DFT results

r²SCAN+rVV10 gives La-doped monoclinic ZrO2 (P21/c) with La on 12.5% of cation sites and charge-compensating vacancies on 3.12% of O sites (clamped to the polar phase's (001) plane at -2% biaxial strain, in its own lowest orientation, one quasi-random Zr28La4O62 cell) an average bond length of La of 2.383 Å and an average bond length of Zr of 2.117 Å.

harmonic transition-state theory on r²SCAN+rVV10//rev-vdW-DF2 predicts that O2_ads → 2 O_ads on WSi2(112) (tetragonal, Si-terminated, O precoverage 12.9 nm⁻²) (1.24 nm² cell) (remark: the same calculation in rev-vdW-DF2 missed its lab check on clean surfaces' barriers; the surface itself rearranges; the layer rearranges into a higher form than its reference, and a lower one may exist; may include a further rebuilding of the surface) has a log10 of the backward rate constant in site⁻¹ s⁻¹ at 300 °C and unit coverages of -31.2.

rev-vdW-DF2 gives the band of the torsion of CH3 bonded to N (6 modes per cell) at the reacting site after the step Ti(NMe2)4 → Ti(NMe2)3* + NMe2* on uncovered (0001) face of ruthenium (1.0 nm² cell) (remark: not checked against measurements; the product may have lower forms) an infrared intensity I_⊥ (per cell, field perpendicular to the surface plane) of 5.9 km/mol.

r2SCAN meta-GGA gives substitutional carbon on the nitrogen site complexed with the nitrogen vacancy in wurtzite aluminum nitride (space group P63mc, No. 186) (charge +2, Cs symmetry, atom: the defect's C, with 4 Al as neighbours) an on-site IFC along the stiffest principal axis (rest of the lattice fixed) of 30.3 eV/Å², an intermediate principal value of the onsite force-constant tensor Φ_ii (all other atoms clamped) of 22.0 eV/Å² and a lowest eigenvalue of the single-atom Hessian (all other atoms frozen) of 19.0 eV/Å².